Calculated properties

GaN (wurtzite), Gd content 33.3% of cation sites, (0001) film, biaxial strain ε = +1%, one Ga32Gd16N48 quasirandom cell, no domain walls | LDA (remark: the same calculation in r2SCAN+rVV10 missed its lab check) | clamped-film piezoelectric coefficient d33,f along the film normal: 8.85 pm/V
Rh [Fm-3m], self-supporting film (orientation (110), thickness 1.21 nm), 9 atomic layers thick, top surface covered by an ordered oxygen overlayer at 9.8 atoms nm⁻², T = 300 K, current ∥ [001] | r²SCAN (remark: not checked against measurements; magnetic here, unlike the bulk, perhaps spuriously; functionals differ widely on its moments; another spin state competes) | ballistic conductance per unit width: 18.1 G₀/nm | ballistic Landauer conductance per cross-sectional area G/A: 1.16 ×10¹⁵ S/m² | per-area ballistic conductance ratio (G/A)/(G/A)_bulk: 0.487 | conductivity ratio σ/σ_bulk assuming equal, constant relaxation times: 0.247 | ratio of majority-spin to total ballistic conductance: 54 % | ballistic conductance ratio G/G_clean (same crystallographic direction): 0.796